Computed values

At the GGA-PBEsol level, Hg1 S1 Se1 Zn1 (No. 8) shows a cell volume per atom of 23.7 Å^3/atom. At the GFN1-xTB (tight binding) level, ordered Sn$_{0.25}$Si$_{0.75}$ (No. 59) shows a cell volume per atom of 24.2 Å^3/atom.